{"compound": "diamond-cubic Ge", "space_group": "Fd-3m", "system": "interstitial C, charge +1, 1 unpaired electron", "method": "hybrid DFT (HSE06)", "remark": "rough, as its electronic state depends on the k-points", "distance from C to Ge (the nearest Ge) [Å]": 1.86, "stretching force constant between C and Ge (the nearest Ge) [eV/Å²]": 18.4, "distance from C to Ge (the 2nd to 3rd nearest Ge) [Å]": 1.96, "stretching force constant between C and Ge (the 2nd to 3rd nearest Ge) [eV/Å²]": 10.8}
{"compound": "gaseous SiH(OEt)2", "system": "name: diethoxohydridosilicon", "method": "B2GP-PLYP-D3(BJ)//ωB97X-D3(BJ)", "remark": "not checked against measurements", "vertical ionization energy [eV]": 7.47, "adiabatic ionization energy [eV]": 6.08, "vertical electron affinity [eV]": 0.31, "adiabatic electron affinity [eV]": 1.19, "anion vertical detachment energy [eV]": 1.95}
{"compound": "gas-phase release of a singly charged oxygen cation from TaO2⁺ to form TaO", "method": "ωB97M-V//ωB97X-D3(BJ)", "remark": "not checked against measurements", "dissociation energy at 0 K [eV]": 11.70}
{"compound": "clean platinum (111) surface", "system": "reaction Ru(PhEt)(Et-chd) → Ru(Et-chd)* + PhEt* (Ru(PhEt)(Et-chd) = (1-ethyl-1,4-cyclohexadiene)(ethylbenzene)ruthenium), A = 1.07 nm² per cell", "method": "RPBE//r²SCAN+rVV10", "remark": "not checked against measurements; its electronic state is in doubt", "reaction energy (from the separated reactants to the adsorbed products, with the surface annealed) [eV]": 0.18}
{"compound": "C2H4 adsorbed on Al-terminated RuAl(100) precovered with 9.3 Al per nm²", "system": "1.07 nm² cell", "method": "rev-vdW-DF2", "shortest bond from adsorbate C to surface Al [Å]": 2.00, "longest C-H bond length within the adsorbate [Å]": 1.11, "C-C bond length within the adsorbate [Å]": 1.53}
{"compound": "wurtzite Al0.75Sc0.25N co-doped with Mg on 4.17% of cation sites and O on 4.17% of anion sites", "system": "fully relaxed, single Al34Sc12Mg2N46O2 SQS", "method": "r²SCAN+rVV10", "effective coordination number of Al": 4.0, "mean bond length of Al [Å]": 1.899, "effective coordination number of Sc": 4.0, "mean bond length of Sc [Å]": 2.072, "effective coordination number of Mg": 4.0, "mean bond length of Mg [Å]": 2.048}
{"compound": "InGaZnO4 (amorphous, low density, 4.75 g/cm³)", "system": "O atom (bonded to 2 In and 1 Zn; 3.43 Å from the defect) at interstitial H (charge +1; as a hydroxyl; nearest metals Zn at 2.5 Å, In at 2.6 Å, Ga at 2.6 Å, Zn at 2.6 Å and Zn at 2.8 Å)", "method": "LAK on r²SCAN geometries", "remark": "such values missed their lab check; a learned potential made the glass; includes a lasting rearrangement of the glass", "quadrupole coupling C_Q of ¹⁷O [MHz]": 4.43}
{"compound": "zinc-blende InP", "space_group": "F-43m", "system": "Re on In's site", "method": "DD-RSH-CAM", "remark": "a charge may not be stable", "highest stable charge [e]": 2}
{"compound": "Si(110) slab with one H adsorbed on each Si atom of the top layer", "system": "reaction Si-H* + GeH4 → Si-GeH3* + H2, A = 1.25 nm² per cell", "method": "HSE06-D3(BJ)//r²SCAN+rVV10", "remark": "not checked against measurements", "reaction energy (from the separated reactants to the separated products, with the product in its lowest form found) [eV]": -0.33}
{"compound": "an isolated pair of neutral Ti and Ga atoms", "system": "lowest electronic state found", "method": "scalar-relativistic r²SCAN", "highest occupied orbital energy (1.2 Å apart) [eV]": -3.72, "highest occupied orbital energy (1.3 Å apart) [eV]": -3.46, "highest occupied orbital energy (1.4 Å apart) [eV]": -3.15, "highest occupied orbital energy (1.5 Å apart) [eV]": -2.95, "highest occupied orbital energy (1.6 Å apart) [eV]": -3.89, "highest occupied orbital energy (1.8 Å apart) [eV]": -4.04}
{"compound": "β-phase ZrF4(100)", "system": "reaction Zr* + 4 F* + C2H6(g) → Zr vacancy + ZrF3(C2H5)(g) + HF(g) at a top Zr atom (originally bonded to 6 F), surface area of 1.54 nm² per cell", "method": "rev-vdW-DF2//r²SCAN+rVV10", "remark": "r2SCAN+rVV10 missed its lab check on which materials etch", "overall reaction energy per atom removed [eV]": 4.95}
{"compound": "Co + Ge system (two neutral atoms in free space)", "system": "lowest-lying state found, central collision (b = 0), energy in the centre-of-mass frame", "method": "scalar-relativistic Hartree-Fock", "remark": "not checked against measurements", "distance of closest approach (at 1 eV) [Å]": 1.966, "distance of closest approach (at 3 eV) [Å]": 1.801, "distance of closest approach (at 10 eV) [Å]": 1.544, "distance of closest approach (at 30 eV) [Å]": 1.271, "distance of closest approach (at 100 eV) [Å]": 1.003, "distance of closest approach (at 300 eV) [Å]": 0.778}